DFT results

| formula | symmetry | system | functional | remark | calculated direct band gap [eV] |
|---|---|---|---|---|---|
| ScRuIn | I4mm | - | PBEsol | doubtful: the gap is so narrow that the bands may be crossed or inverted | 0.383 |
| Li2Ba2ThS5 | C2/m | (010)-oriented surface, 8.4-Å-thick slab | HSEsol | - | 3.098 |
| HfGeO4 | P4/nbm | (100)-oriented surface, 12.7-Å-thick slab | HSE06 | - | 5.501 |
| Ba4GeBr4 | C2/m | (010) surface, 9.5 Å film | HSE06 | - | 0.817 |